With r²SCAN, we obtain for rutile-type ruthenia (biaxially strained by -0.75% in the (001) plane) a lowest optical-branch frequency at the BZ center (negative for an imaginary mode) of 178.2 1/cm.
Calculations on Pb3 Se2 Sn3 Te4 (C2/m, No. 12) ((010) in-plane biaxial strain of +3%, no out-of-plane cell relaxation) with GGA-PBEsol yield a strain energy of 17.36 meV atom⁻¹ and a mean biaxial stress (tension positive) of 2.716 GPa.
Calculations on Y3IrNi2 (P4/mmm) with r²SCAN yield a ΔE$_f$ of -0.52 eV/atom.
Calculations on Au1 Mo1 Nb2 (Fm-3m, No. 225) with PBEsol+SOC yield a volume per atom of 17.0 Å³/atom.
Calculations on Si2 Sn1 (I4$_1$/amd, No. 141) (biaxially strained by -2.25% in the (001) plane) with LDA yield a calculated band-gap energy of 0.00 eV.
Calculations on ScTaO4 (C2/c) with TM yield a volume per atom of 11.1 Å³/atom.
Calculations on BaFeRhP2 (I-4m2) with GGA-PBEsol yield an incompressibility of 99 GPa.
Calculations on Ag2 Ba1 Se4 Si1 (I-42m, No. 121) with r²SCAN yield a calculated band-gap energy of 0.74 eV. Experiment gives it a band gap of 1.83 eV (tetragonal).
With mTASK, we obtain for NiAgC4N4 (Cmcm) a net magnetic moment μ of 0.10 μB/atom.
With HSE, we obtain for Ni4 Pt1 Zr1 (F-43m, No. 216) (at p = 5 GPa) a volume per atom of 12.4 Å³/atom.
Calculations on Al5 Bi3 Ga1 P3 (Pmm2, No. 25) with r²SCAN yield an incompressibility of 61 GPa.
Calculations on As3 Be4 Rb1 (P4/mmm, No. 123) with GGA-PBEsol yield an elastic stiffness constant C$_{13}$ of 21.93 GPa, an elastic stiffness constant C$_{33}$ of 73.02 GPa, an elastic stiffness constant C$_{44}$ of 29.16 GPa, a polycrystalline Poisson's ratio ν (Hill average) of 0.216, a longitudinal wave velocity of the polycrystalline aggregate of 4.792 km/s and a polycrystalline shear wave velocity of 2.883 km/s.